DFT results

With DFT (LDA), we obtain for In2Cd3SiO8 (space group Cm, #8) a mean In-site bond distance (CN = 5) of 2.079 Å.
Calculations on In2O3 (indium oxide) (space group C2/c, #15) with DFT-PBEsol yield a mean In-site bond distance (CN = 5) of 2.141 Å.
Calculations on InSb3Se3Te3 (space group Cm, #8) with PBE+D3(BJ) yield a mean In-site bond distance (CN = 5) of 2.815 Å.